DFT results

Calculations on the complexation reaction [ReO<sub>3</sub>F(H<sub>2</sub>O)<sub>2</sub>] + HF ⇌ [ReO<sub>2</sub>F<sub>2</sub>(OH)(H<sub>2</sub>O)] + H<sub>2</sub>O in aqueous medium with ωB97M-V/SMD//B3LYP-D4 with no outer waters (remark: not checked against measurements, and ωB97M-V/SMD's mean absolute error on binding constants is 8.1 log units) yield a log K<sub>eq</sub> at 25 °C of -1.7 and a standard Gibbs free energy of reaction at 25 °C of 9.6 kJ/mol.